Formula; Space group; Case; Method; Remark; Result
VPt4Se8Te2; P3m1; -; r²SCAN+D3(BJ); -; "DOS near E_F (about ±0.4 eV) 0.318 states/eV per atom; spin polarisation in the vicinity of the Fermi level 40.92 %; largest atomic spin magnetic moment 1.765 μ_B"
Sn6In6P2N; C2/m; -; r²SCAN; -; DOS near E_F (about ±0.4 eV) 0.382 states/eV per atom
Ce2Cu2O2TeS; Imma; -; r²SCAN+SOC; -; "DOS near E_F (about ±0.4 eV) 0.764 states/eV per atom; largest atomic spin magnetic moment 0.932 μ_B; maximum on-site orbital magnetic moment (absolute value) 0.129 μ_B"
La4 Pb3; R-3, no. 148; -; r²SCAN; doubtful; DOS near E_F (about ±0.4 eV) 0.420 states/eV per atom
Cr3AlN2; P63/mmc; on the lattice of Ti3AlN2; MS0; -; "DOS near E_F (about ±0.4 eV) 0.356 states/eV per atom; spin polarisation in the vicinity of the Fermi level 1.35 %; largest atomic spin magnetic moment 2.675 μ_B"
Cd1 Pb1 Te2; C2/m, no. 12; -; GGA-PBEsol; -; DOS near E_F (about ±0.4 eV) 0.182 states/eV per atom
Ag2 Au9 Co1; C2/m, no. 12; -; HSE06; -; "DOS near E_F (about ±0.4 eV) 0.234 states/eV per atom; spin polarisation in the vicinity of the Fermi level -6.20 %; largest atomic spin magnetic moment 2.099 μ_B"
S7 Te1 W3 Zr1; P3m1, no. 156; +1.6% equibiaxial strain in (0001); r²SCAN+D3(BJ); -; "DOS near E_F (about ±0.4 eV) 0.169 states/eV per atom; E_strained − E_unstrained 7.677 meV atom⁻¹; mean in-plane stress σ_∥ (positive = tensile) 3.824 GPa"
As4 Mo1 Nb1; P2/m, no. 10; sheared by +0.75% between the [010] and [001] axes; HSE12s; -; "DOS near E_F (about ±0.4 eV) 0.250 states/eV per atom; E_strained − E_unstrained 0.382 meV atom⁻¹; shear stress τ 0.957 GPa"
Al7 Pt5 Ru2; Cmmm, no. 65; -; r²SCAN; -; DOS near E_F (about ±0.4 eV) 0.343 states/eV per atom
Bi1 Pd8 Zn2; C2/m, no. 12; -; GGA-PBEsol; -; DOS near E_F (about ±0.4 eV) 0.510 states/eV per atom
Ga1 Pu3; P4mm, no. 99; -; PBEsol+SOC; -; "DOS near E_F (about ±0.4 eV) 2.375 states/eV per atom; largest atomic spin magnetic moment 3.253 μ_B; maximum on-site orbital magnetic moment (absolute value) 1.476 μ_B"
Ge5 In2 Sn3 Sr4 Zn6; Fmm2, no. 42; -0.75% equibiaxial strain in (001); HISS; doubtful; DOS near E_F (about ±0.4 eV) 0.130 states/eV per atom
Pt3 Se7 Te1 Zr1; P3m1, no. 156; uniaxial strain ε = +1.5% along [11-20]; GFN1-xTB (tight binding); -; DOS near E_F (about ±0.4 eV) 0.562 states/eV per atom
ZrW4Se10; P-3m1; -; HSE06; -; DOS near E_F (about ±0.4 eV) 0.312 states/eV per atom
Ag1 Cu1 Pd1 S4; Imma, no. 74; -; r²SCAN; doubtful: the average over energy may be far from the value at the Fermi level itself, and can even change the other way; DOS near E_F (about ±0.4 eV) 0.440 states/eV per atom
W3GaC2; P63/mmc; -2.4% biaxial strain in the (0001) plane, other dimensions held; r²SCAN; -; "DOS near E_F (about ±0.4 eV) 0.587 states/eV per atom; E_strained − E_unstrained 28.86 meV atom⁻¹; mean in-plane stress σ_∥ (positive = tensile) -16.16 GPa"
Mo2 Se8 Ta1 V1; P3m1, no. 156; +1.5% strain along [11-20], no Poisson relaxation; mBEEF; -; "DOS near E_F (about ±0.4 eV) 0.173 states/eV per atom; spin polarisation in the vicinity of the Fermi level 6.59 %; largest atomic spin magnetic moment 1.347 μ_B"
Mo4Ru6CoNi; Cm; +1.5% uniaxial strain along [001], other dimensions held; HSE06; -; DOS near E_F (about ±0.4 eV) 0.742 states/eV per atom
Cu9 Ni1 Pt2; Cmmm, no. 65; +1.5% equibiaxial strain in (001); r²SCAN; -; "DOS near E_F (about ±0.4 eV) 0.542 states/eV per atom; E_strained − E_unstrained 1.870 meV atom⁻¹; mean in-plane stress σ_∥ (positive = tensile) 1.584 GPa"
Cr1 Pb1 Rh2; I4/mmm, no. 139; -1% equibiaxial strain in (001); PBEsol+SOC; -; "DOS near E_F (about ±0.4 eV) 0.632 states/eV per atom; largest atomic spin magnetic moment 2.916 μ_B; maximum on-site orbital magnetic moment (absolute value) 0.004 μ_B"
Ba1 La1 O8 P2; P-3m1, no. 164; fixed BaScP2O8 cell; PBEsol+SOC; -; DOS near E_F (about ±0.4 eV) 0.701 states/eV per atom
Hf10 In6 N1; P-31m, no. 162; -; MS-B86bl; -; DOS near E_F (about ±0.4 eV) 0.734 states/eV per atom
Ba6 Cr3 O14; P3, no. 143; fixed Ba6Mo3O14 cell; GGA-PBEsol; -; "DOS near E_F (about ±0.4 eV) 0.447 states/eV per atom; spin polarisation in the vicinity of the Fermi level 74.21 %; largest atomic spin magnetic moment 1.151 μ_B"
Al6 Co1; R-3m, no. 166; FM ordering; MS-PBEl; -; "DOS near E_F (about ±0.4 eV) 0.425 states/eV per atom; spin polarisation in the vicinity of the Fermi level -13.86 %; largest atomic spin magnetic moment 0.822 μ_B"
Pb3 Ti5; P63/mcm, no. 193; fixed Ti5Sn3 cell; rev-vdW-DF2; -; DOS near E_F (about ±0.4 eV) 1.031 states/eV per atom
Zr3TaC2; P-3m1; -; LDA; -; DOS near E_F (about ±0.4 eV) 0.798 states/eV per atom
TiSn2NbSe8; P3m1; -; r²SCAN+D3(BJ); -; "DOS near E_F (about ±0.4 eV) 0.285 states/eV per atom; Hill-averaged shear modulus G_H 23.26 GPa; Hill Young's modulus E_H 57.50 GPa; single-crystal elastic constant C11 123.4 GPa; single-crystal elastic constant C12 29.98 GPa; single-crystal elastic constant C13 11.33 GPa"
Al7 Cu4 Ni2 Sn1; Pm, no. 6; -; GGA-PBEsol; -; DOS near E_F (about ±0.4 eV) 0.302 states/eV per atom
Al4 Au3 Ga2 La3; Cm, no. 8; sheared by +5.4% between the [001] and [010] axes; r²SCAN; -; "DOS near E_F (about ±0.4 eV) 0.477 states/eV per atom; E_strained − E_unstrained 5.160 meV atom⁻¹; shear stress τ 1.424 GPa"
Fe2 S6 Te1; P42/mnm, no. 136; pressurized to 5 GPa; rSCAN; -; "DOS near E_F (about ±0.4 eV) 0.511 states/eV per atom; spin polarisation in the vicinity of the Fermi level -21.18 %; largest atomic spin magnetic moment 1.822 μ_B"
Mo1 Nb1 S8 W2; P3m1, no. 156; +2.4% strain along [1-100], no Poisson relaxation; r²SCAN; -; DOS near E_F (about ±0.4 eV) 0.196 states/eV per atom